Simulation summary

formula; symmetry; method; result
Co2LiSe2; I4/mmm, #139; r²SCAN; "crystal density 5.22 g/cm3; E_hull (compound itself excluded from the hull) 182 meV/atom; cohesive energy per atom 3.65 eV/atom; Fermi-level density of states 0.38 per eV per atom"
anti-K2NiF4-type Br2K4O; -; r²SCAN; "crystal density 2.52 g/cm3; E_hull (compound itself excluded from the hull) -3 meV/atom; cohesive energy per atom 2.92 eV/atom"